DFT results

dissociation of adsorbed cyclo[CH₂CH₂CH₂CH₂CHCH] into adsorbed cyclo[CH₂CH₂CH₂CHCHCH] and adsorbed H on the Mo/Si-terminated tetragonal MoSi₂(110) slab
functional: r²SCAN+rVV10//rev-vdW-DF2
remark: the same calculation in rev-vdW-DF2 missed its lab check
transition-state energy relative to the adsorbed reactant: 0.86 eV
E_TS relative to the gas-phase reactant: -0.66 eV

monoclinic ZrO₂, complex formed by F replacing O and F replacing O, charge +1, spin 1/2, on the O site with 3 Zr at a mean 2.09 Å and the O site with 3 Zr at a mean 2.09 Å, about C1 symmetry, nucleus: F with 3 Zr at 2.20 to 2.29 Å and 1 O at 2.49 Å, part of the defect, 2.21 Å from the atom with the most spin
functional: HSE06
remark: in a test radical the isotropic part was over 25% off the all-electron value
isotropic ¹⁹F hyperfine coupling constant: -3.18 MHz
anisotropic ¹⁹F hyperfine constant b (A∥ = a + 2b): 8.41 MHz